First-principles data

Compound  Space group  System  Functional  Remark  Relative resistivity change in a transverse magnetic field (orbital effect, averaged over three axes, B times mean free path of 100 T nm) [%]  Relative resistivity change in a transverse magnetic field (orbital effect, averaged over three axes, B times mean free path of 1000 T nm) [%]  Orbital contribution to the longitudinal magnetoresistance at Bλ = 100 T nm, averaged over x, y and z [%]  Orbital contribution to the longitudinal magnetoresistance at Bλ = 1000 T nm, averaged over x, y and z [%]
antiperovskite InSc₃C  -  r2SCAN lattice parameters and atomic positions  LAK + Boltzmann transport with a constant mean free path  not checked against measurements; its Fermi surface is small, so slight doping could change this greatly  4.7  180  1.1  11
PdAsSe  P213  r2SCAN structure  HSE06 + Boltzmann transport with a constant mean free path  not checked against measurements  1.8  53  0.62  15